alpha-Al2O3 (R-3c), Mo on Al's site, charge +1, spin 1, about C1 symmetry, nucleus: Mo with 6 O at 1.94 to 2.05 Å, part of the defect and with the most spin by DD-PBE0 on HSE06 geometries (remark: not checked against measurements) -> eQV_zz/h for ⁹⁵Mo -9.09 MHz
cubic In2O3, Mo(In), charge +1, spin 1, on the In site with 6 O at a mean 2.19 Å, about C2 symmetry, nucleus: Mo with 6 O at 2.01 to 2.16 Å, part of the defect and with the most spin by hybrid DFT (HSE06) (remark: not checked against measurements) -> eQV_zz/h for ⁹⁵Mo 7.55 MHz, electric field gradient asymmetry parameter 0.33